{"compound": "As2 Ca6 Mg2 Te5", "space_group": "No. 166", "system": "neutral Te monovacancy", "method": "r²SCAN+rVV10", "net magnetic moment of the vacancy supercell relative to the pristine supercell [μ_B]": 0.00}
{"compound": "Li14 N13 Zn12", "space_group": "No. 146", "system": "neutral N monovacancy", "method": "DFT (r2SCAN)", "net magnetic moment of the vacancy supercell relative to the pristine supercell [μ_B]": 0.00}
{"compound": "LaSc3Se6", "space_group": "P21/m", "system": "neutral Sc vacancy", "method": "DFT (r2SCAN)", "net magnetic moment of the vacancy supercell relative to the pristine supercell [μ_B]": 0.00}
{"compound": "Be1 Li1 O4 V1", "space_group": "No. 82", "system": "neutral O monovacancy", "method": "PBE0", "net magnetic moment of the vacancy supercell relative to the pristine supercell [μ_B]": 0.00}